Simulation summary

According to GGA-PBEsol, In3As2Sb (space group P-3m1) has a volume of 24 Å³/atom.
At the rev-vdW-DF2 level, IrTeBr (space group P3m1) shows a lowest optical phonon at the zone centre (negative if imaginary) of 114.7 cm⁻¹.
According to GGA-PBEsol, Pt4 Sc3 Zn2 (space group C2/m) has an elastic Debye temperature of 249.7 K.
According to HLE17, MoCu3Co2 (space group P-6m2) has a calculated band gap of 0.0 eV.
According to CAM-B3LYP, Cs2 Pd1 S2 (space group Immm) (constrained to the Cs2PdSe2 lattice) has a calculated band gap of 5.1 eV.
At the HSE06+D3 level, C4H3RuO4P (space group Cc) (remark: doubtful) shows a hole mass (harmonic mean over directions) of 7.941 m_e.
At the PET-MAD-S 1.6 (machine-learned potential) level, Al3 N4 Sc1 (space group Amm2) (ordered C2 structure) shows an energy relative to the Amm2 order of 0.188 meV/atom.
At the HSE06 level, silver tetracyanoborate (space group P-43m) shows an electron effective mass of 2.37 m_e.